| crystal | symmetry | system | theory | remark | result |
|---|---|---|---|---|---|
| ZrNb | P21/m | (001) surface, 22.6 Å film | PBE | - | density of states N(E) averaged over approximately EF ± 0.2 eV 1.380 states/eV per atom |
| Fe₃Si | Pm-3m | (111) face, 4.1 Å film | PBE | - | density of states N(E) averaged over approximately EF ± 0.2 eV 1.095 states/eV per atom; spin polarisation in the vicinity of the Fermi level -53.97 %; largest single-site spin moment (m_max) 2.268 μB |
| NiW | - | (110) film, about 9 Å thick, with Pt for the outermost W | PBEsol | - | density of states N(E) averaged over approximately EF ± 0.2 eV 1.002 states/eV per atom |
| CaAl2Si2 | P-3m1 | - | LDA | - | density of states N(E) averaged over approximately EF ± 0.2 eV 0.134 states/eV per atom |
| TiWSi₄ | F222 | - | vdW-DF2 | - | density of states N(E) averaged over approximately EF ± 0.2 eV 0.328 states/eV per atom |
| TiZrCN | P4/mmm | (110) surface, 11.2 Å film | LDA | - | density of states N(E) averaged over approximately EF ± 0.2 eV 0.364 states/eV per atom |
| ThGe₂ | Cmmm | - | PBEsol | - | density of states N(E) averaged over approximately EF ± 0.2 eV 0.388 states/eV per atom |
| beta-LiAl | Fd-3m | (110) surface, 6.7 Å film | PBEsol | - | density of states N(E) averaged over approximately EF ± 0.2 eV 0.261 states/eV per atom |
| CoPdSi₂ | P2₁ | (001) face, 13.8 Å film | r2SCAN | - | density of states N(E) averaged over approximately EF ± 0.2 eV 0.427 states/eV per atom |
| PdGa2Al2Ge | R3m | - | PBEsol | - | density of states N(E) averaged over approximately EF ± 0.2 eV 0.303 states/eV per atom |
| Ni₂SiGe | Pmc2₁ | - | PBEsol | - | density of states N(E) averaged over approximately EF ± 0.2 eV 0.278 states/eV per atom |
| SrIn₂ | - | (10-10) film, about 9 Å thick | PBE | doubtful | density of states N(E) averaged over approximately EF ± 0.2 eV 0.849 states/eV per atom |